According to r2SCAN+U, Re2SiO6 (P-31m) has an E_form of -2.12 eV/atom.
At the DFT (PBE) level, LiSrAuGe (P3m1) shows a V/N of 24.3 Å³/atom.
According to r2SCAN+rVV10, monoclinic CoTeO4 (No. 14) has a V/N of 11.0 Å³/atom.
At the r2SCAN+U level, triclinic silver vanadium fluoride (Ag2V2F15) (No. 2) shows a volumetric mass density of 3.38 g/cm3, a signed distance to the hull of all other phases (positive above) of 26 meV atom⁻¹ and a total density of states (TDOS) at EF of 0.07 per eV per atom.
At the r2SCAN, from the elastic constants level, trigonal Ba2LaAl2NbO9 (No. 164) shows a polycrystalline longitudinal sound velocity of 7.11 km/s, a polycrystalline shear wave velocity vs of 4.09 km/s and a Debye characteristic temperature from elastic data of 584 K.
At the HSE06 hybrid DFT level, CsCoO2 (I-42d) shows a calculated smallest direct gap of 3.05 eV and a volumetric mass density of 5.17 g/cm3.
At the HSE06 hybrid DFT level, monoclinic thallium iron selenide (TlFeSe2) (No. 12) shows a calculated band gap of 1.67 eV. Measurements on TlFeSe2 (C2/m) find a band gap of 0.68 eV (electrical conductivity vs temperature).
At the r2SCAN+U level, cubic rubidium sodium iron fluoride (RbNa2FeF6) (No. 225) shows a volumetric mass density of 2.77 g/cm3 and a signed distance to the hull of all other phases (positive above) of 292 meV atom⁻¹.
According to r2SCAN+U, orthorhombic strontium cobalt oxide (SrCoO2) (No. 62) has an E_form of -2.16 eV/atom.
At the r2SCAN meta-GGA level, hexagonal nickel manganese oxide (NiMnO3) (No. 182) shows a largest atom-resolved magnetic moment of 2.51 μB, a saturation magnetization of 0.24 T and an energy of the lowest non-ferromagnetic order relative to the ferromagnetic state of -118 meV per magnetic atom. Experimentally, NiMnO3 (R-3) has an ordered moment of 2.2 μB (for Mn, neutron diffraction). Experimentally, NiMnO3 (ilmenite, R-3) has a saturation magnetisation of 0.126 T (298 K).
At the DFT (PBE) level, orthorhombic potassium copper manganese sulfide (KCuMn3S4) (No. 67) shows a net magnetic moment μ of 0.00 μ_B/atom.
According to r2SCAN meta-GGA, CeTi4Ru5 (P4/m) has a V/N of 15.5 Å³/atom.